Simulation summary

Crystal	Symmetry	Theory	net spin moment [μB per atom]
tetragonal Al2NiCo	P4mm	DFT-PBEsol	0.16